* interstitial hydrogen in amorphous InGaZnO₄, average over 8 sites with 1 Ga and 2 Zn in the first cation shell of the hydroxyl O: DFT-HSE06 (remark: a learned potential made the glass; not checked against measurements) Em,min for one proton hop to another O, q = +1 0.82 eV